DFT results

Calculations on BaVSbO6 (P312, #149) with DFT-PBEsol yield an elastic constant C13 of 51.07 GPa, an elastic constant C33 of 102.2 GPa, an elastic constant C44 of 32.43 GPa, a Poisson's ratio (Hill average) of 0.332, a longitudinal speed of sound in a polycrystal of 5.278 km/s and a transverse speed of sound in a polycrystal of 2.644 km/s.
With BEEF-vdW, we obtain for RuRhPt2 (P4/mmm, #123) an elastic constant C13 of 189.5 GPa, an elastic constant C33 of 352.1 GPa, an elastic constant C44 of 150.7 GPa, a Poisson's ratio (Hill average) of 0.292, a longitudinal speed of sound in a polycrystal of 4.922 km/s and a transverse speed of sound in a polycrystal of 2.669 km/s.
Calculations on CoIn2 (P4/mmm, #123) with DFT-PBEsol yield an elastic constant C13 of 65.27 GPa, an elastic constant C33 of 227.4 GPa, an elastic constant C44 of 42.91 GPa, a Drude plasma energy (mean over directions) of 5.155 eV, a Drude plasma energy (in the basal plane) of 5.598 eV and a Drude plasma energy (along c) of 4.128 eV.
With DFT-PBEsol, we obtain for Ga2AlP2As (I-4m2, #119) an elastic constant C13 of 58.67 GPa, an elastic constant C33 of 122.3 GPa, an elastic constant C44 of 60.16 GPa, a Poisson's ratio (Hill average) of 0.255, a Vickers hardness (empirical estimate) of 7.129 GPa and a longitudinal speed of sound in a polycrystal of 5.998 km/s.
With DFT-PBEsol, we obtain for YRhH6 (R-3m, #166) an elastic constant C13 of 48.25 GPa, an elastic constant C33 of 130.0 GPa, an elastic constant C44 of 42.86 GPa, a Poisson's ratio (Hill average) of 0.248, a longitudinal speed of sound in a polycrystal of 5.396 km/s and a transverse speed of sound in a polycrystal of 3.124 km/s.
With DFT-PBEsol, we obtain for BeMg4S3Te2 (R3m, #160) an elastic constant C13 of 33.28 GPa, an elastic constant C33 of 101.7 GPa, an elastic constant C44 of 6.17 GPa, a Poisson's ratio (Hill average) of 0.421, a longitudinal speed of sound in a polycrystal of 4.409 km/s and a transverse speed of sound in a polycrystal of 1.630 km/s.
With DFT-HSE06, we obtain for AgInSn2 (P4/mmm) an elastic constant C13 of 43.55 GPa, an elastic constant C33 of 54.41 GPa, an elastic constant C44 of 14.37 GPa, a Poisson's ratio (Hill average) of 0.396, a longitudinal speed of sound in a polycrystal of 2.879 km/s and a transverse speed of sound in a polycrystal of 1.194 km/s.
Calculations on CoSe (P63/mmc, #194) with DFT-r2SCAN yield an elastic constant C13 of 108.3 GPa, an elastic constant C33 of 189.5 GPa, an elastic constant C44 of 40.98 GPa, a Poisson's ratio (Hill average) of 0.344, a longitudinal speed of sound in a polycrystal of 5.088 km/s and a transverse speed of sound in a polycrystal of 2.482 km/s.
Calculations on CaPtWO6 (P312) with DFT-PBEsol yield an elastic constant C13 of 75.07 GPa, an elastic constant C33 of 106.0 GPa, an elastic constant C44 of 43.28 GPa, a Poisson's ratio (Hill average) of 0.321, a longitudinal speed of sound in a polycrystal of 4.718 km/s and a transverse speed of sound in a polycrystal of 2.423 km/s.
Calculations on KNaS (P63/mmc, #194) with DFT-PBEsol yield an elastic constant C13 of 14.75 GPa, an elastic constant C33 of 16.86 GPa, an elastic constant C44 of 18.77 GPa, a Poisson's ratio (Hill average) of 0.224, a longitudinal speed of sound in a polycrystal of 4.447 km/s and a transverse speed of sound in a polycrystal of 2.653 km/s.
Calculations on BaAg2 (P6/mmm, #191) with DFT-HSE06 yield an elastic constant C13 of 18.79 GPa, an elastic constant C33 of 36.28 GPa, an elastic constant C44 of 16.29 GPa, a Poisson's ratio (Hill average) of 0.295, a longitudinal speed of sound in a polycrystal of 2.833 km/s and a transverse speed of sound in a polycrystal of 1.527 km/s.
Calculations on ordered AlP0.5As0.5 (I-42d, #122) with DFT-PBEsol yield an elastic constant C13 of 60.21 GPa, an elastic constant C33 of 117.9 GPa, an elastic constant C44 of 55.55 GPa, a Poisson's ratio (Hill average) of 0.272, a Vickers hardness (empirical estimate) of 6.451 GPa and a longitudinal speed of sound in a polycrystal of 6.665 km/s.
With DFT (LDA), we obtain for Ag2PtF6 (R-3) (remark: doubtful: it relaxed to a cell whose proportions differ from the given one's by over 8%) an elastic constant C13 of 45.02 GPa, an elastic constant C33 of 37.98 GPa, an elastic constant C44 of 12.23 GPa, a Poisson's ratio (Hill average) of 0.428, a longitudinal speed of sound in a polycrystal of 2.813 km/s and a transverse speed of sound in a polycrystal of 0.998 km/s.
Calculations on IrTeCl (P3m1, #156) with rev-vdW-DF2 yield an elastic constant C13 of 22.31 GPa, an elastic constant C33 of 29.40 GPa, an elastic constant C44 of 14.64 GPa and a Poisson's ratio (Hill average) of 0.270.
With DFT-PBEsol, we obtain for NbNi8 (I4/mmm, #139) an elastic constant C13 of 194.1 GPa, an elastic constant C33 of 307.4 GPa, an elastic constant C44 of 133.3 GPa, a largest spin moment on one atom of 0.150 μB, a Poisson's ratio (Hill average) of 0.321 and a longitudinal speed of sound in a polycrystal of 6.156 km/s.
With DFT-PBEsol, we obtain for TiCo4Cu3 (I4/mmm, #139) an elastic constant C13 of 161.7 GPa, an elastic constant C33 of 218.2 GPa, an elastic constant C44 of 123.0 GPa, a largest spin moment on one atom of 1.265 μB, a Poisson's ratio (Hill average) of 0.322 and a longitudinal speed of sound in a polycrystal of 5.812 km/s.